NbBi2 [C2/m]
functional: r²SCAN+rVV10
optical absorption per unit volume of a small spherical particle in water between 400 and 700 nm: 7.8 μm²/μm³
optical absorption per unit volume of a small spherical particle in water between 700 and 1350 nm: 2.6 μm²/μm³

monoclinic CaCu(SeO$_{3}$)$_{2}$ (calcium copper selenite) [C2/c]
functional: r²SCAN
formation energy from the elements: -1.4 eV per atom

Rb12O5F2 [C2/m]
functional: r²SCAN+rVV10
Rb 4p electron count per atom (filled states): 6.0
occupied Rb 4p band center relative to the valence band maximum: -11.28 eV
O 2p electron count per atom (filled states): 5.4
occupied O 2p band center relative to the valence band maximum: -0.42 eV
F 2p electron count per atom (filled states): 5.8
occupied F 2p band center relative to the valence band maximum: -4.74 eV

orthorhombic Sc$_{7}$Pt$_{2}$S$_{2}$ [Imm2]
functional: r²SCAN
mean Sc Bader volume: 13.1 Å³
mean Pt Bader volume: 36.3 Å³
mean S Bader volume: 26.2 Å³